Computed values

- amorphous mixed oxide of indium, gallium and zinc in the atomic proportions 2:1:2, In atom (bonded to 5 O; 3.42 Å from the defect) at an O vacancy holding one H (charge +1; as H on metal; the missing O was bonded to 1 Ga and 3 Zn; nearest metals Zn at 2.0 Å, Zn at 2.2 Å, Ga at 2.3 Å, Zn at 2.7 Å and Zn at 3.3 Å): HSE06 on r2SCAN geometries (remark: such values missed their lab check, which had only other elements; a learned potential made the glass) indium-115 quadrupolar coupling C_Q 169 MHz
- amorphous In-Ga-Zn oxide (In:Ga:Zn = 5:1:6), In atom (bonded to 6 O; 3.90 Å from the defect) at an O vacancy (charge +2; the missing O was bonded to 1 In and 2 Zn; nearest metals In at 2.2 Å, Zn at 2.7 Å, Zn at 2.8 Å, Zn at 2.8 Å and Zn at 3.0 Å): r²SCAN (remark: such values missed their lab check, which had only other elements; a learned potential made the glass; includes a lasting rearrangement of the glass) indium-115 quadrupolar coupling C_Q 85 MHz, η<sub>Q</sub> 0.54